At the HSE06+BSE level, SO3 [P2_1/c, monoclinic] shows an Eb^exc of the direct-exciton ground state of 2.212 eV, an optical gap (lowest bright exciton) of 5.838 eV and a n(589 nm) with excitonic effects of 1.702.
At the Stillinger-Weber (force field) level, HgZn6Se7 [R3m, rhombohedral] (remark: without LO-TO splitting) shows a top zone-centre optical mode of 334 cm⁻¹.